barium hexafluorotitanate (BaTiF6) (R-3m), uniaxial strain ε = +1.2% along [11-20] / PET-OMat-S (machine-learned potential) / mean atomic volume 15 Å³/atom